Formula & Symmetry & Method & Remark & Energy relative to the zinc blende structure [meV/atom] \\
\hline
hexagonal zinc telluride & P63mc & PBE+D3(BJ) & - & 6.30 \\
gallium(III) phosphide (GaP) & R-3m & WC & doubtful: it includes the strain energy of another functional's geometry & 128.4 \\
rock salt cadmium(II) sulfide & Fm-3m & PBEsol & - & 82.43 \\
wurtzite ZnO & P63mc & PBE & doubtful: it includes the strain energy of another functional's geometry & -7.21 \\